| formula | system | theory | remark | quadrupole coupling C_Q of ¹⁷O [MHz] |
|---|---|---|---|---|
| amorphous InGaZnO4 | O atom (bonded to 1 In, 1 Ga and 1 Zn; 1.73 Å from the defect) at an O vacancy holding two H (charge +2; as one H on metal and a hydroxyl; the missing O was bonded to 2 In, 1 Ga and 1 Zn; nearest metals In at 2.0 Å, Zn at 2.1 Å, Ga at 2.3 Å, In at 2.8 Å and Zn at 3.2 Å) | HSE06 on r2SCAN geometries | such values missed their lab check; a learned potential made the glass; the sign means little, as η is near 1 | 4.15 |